Simulation summary

Compound  Symmetry  Method  Density of states at the Fermi level [per eV per atom]
V3CrFe2  P4/mmm  r2SCAN meta-GGA  0.62